| Crystal | Space group | lab value | Theory | Remark | Result |
|---|---|---|---|---|---|
| plutonium oxide Pu2O5 | C2/c | - | HSE06 hybrid DFT | - | theoretical minimum direct band gap 2.33 eV |
| silver copper uranium chloride Ag2CuUCl8 | P2/m | - | HSE06 hybrid DFT | - | theoretical minimum direct band gap 1.12 eV |
| potassium vanadium fluoride K2VF5 | Immm | - | HSE06 hybrid DFT | - | theoretical minimum direct band gap 3.74 eV |
| potassium vanadium oxide K2V8O21 | C2/m | - | r2SCAN meta-GGA | - | theoretical minimum direct band gap 1.72 eV |
| Rb2TiF5 | Immm | - | HSE06 hybrid DFT | - | theoretical minimum direct band gap 3.31 eV |
| Fe3Am(BO3)4 | C2 | - | r2SCAN+U | - | theoretical minimum direct band gap 0.86 eV; theoretical SOC-corrected band gap 0.64 eV |
| PaGeSe3 | Pmc21 | - | r2SCAN+rVV10 | - | theoretical minimum direct band gap 0.40 eV; theoretical SOC-corrected band gap 0.33 eV |
| yttrium scandium iridium oxide YSc2IrO8 | Cmmm | - | HSE06 hybrid DFT | - | theoretical minimum direct band gap 0.81 eV |
| thallium iron iodide TlFeI3 | Pnma | - | HSE06 hybrid DFT | - | theoretical minimum direct band gap 3.10 eV; theoretical SOC-corrected band gap 2.52 eV |
| rubidium promethium dysprosium telluride Rb3Pm2DyTe6 | C2/m | - | HSE06 hybrid DFT | 4f levels left out | theoretical minimum direct band gap 2.52 eV; theoretical SOC-corrected band gap 1.62 eV; theoretical Eg^dir (with SOC) 2.40 eV |
| rubidium silver lanthanum bromide RbAgLa2Br8 | P2/m | - | HSE06 hybrid DFT | - | theoretical minimum direct band gap 3.82 eV; theoretical SOC-corrected band gap 3.79 eV |
| chromium vanadium molybdenum oxide CrVMoO6 | P4_2nm | - | HSE06 hybrid DFT | - | theoretical minimum direct band gap 1.12 eV |
| KCu(HSeO3)2Br | P2/c | - | HSE06 hybrid DFT | - | theoretical minimum direct band gap 3.37 eV |
| C16H10ClN3O2Zn | P2_1/m | - | HSE06 hybrid DFT | - | theoretical minimum direct band gap 3.51 eV; theoretical SOC-corrected band gap 3.37 eV |
| W2(HPO4)3(PO4) | P1 | - | HSE06 hybrid DFT | - | theoretical minimum direct band gap 1.32 eV |
| stannite Cu2ZnSiTe4 | I-42m | band gap = 1.47 eV (tetragonal), band gap = 1.47 eV (stannite, 300 K, direct) | HSE06 hybrid DFT | - | theoretical minimum direct band gap 1.15 eV; theoretical SOC-corrected band gap 0.81 eV; theoretical Eg^dir (with SOC) 0.92 eV |
| BaGa2Si2O8 | P2_1/c | - | HSE06 hybrid DFT | - | theoretical minimum direct band gap 6.07 eV; theoretical SOC-corrected band gap 6.07 eV |
| SrCuMg(PO4)2 | P-1 | - | HSE06 hybrid DFT | - | theoretical minimum direct band gap 4.39 eV |
| C13H12BrN3O4 | Cc | - | HSE06 hybrid DFT | - | theoretical minimum direct band gap 3.67 eV; theoretical SOC-corrected band gap 3.65 eV |
| Rb2Nd2HfS6 | C2/m | - | HSE06 hybrid DFT | 4f levels left out | theoretical minimum direct band gap 3.15 eV; theoretical SOC-corrected band gap 2.91 eV; theoretical Eg^dir (with SOC) 3.14 eV |
| LiZnNiF6 | P42nm | - | HSE06 hybrid DFT | - | theoretical minimum direct band gap 2.78 eV |
| barium vanadium hydride Ba2VH6 | Fm-3m | - | HSE06 hybrid DFT | - | theoretical minimum direct band gap 3.05 eV |
| strontium europium zirconium oxide Sr3EuZr4O12 | Pm | - | HSE06 hybrid DFT | - | theoretical minimum direct band gap 1.99 eV |
| CsTaH2Cl8 | P-1 | - | HSE06 hybrid DFT | - | theoretical minimum direct band gap 4.02 eV; theoretical SOC-corrected band gap 3.91 eV; theoretical Eg^dir (with SOC) 3.96 eV |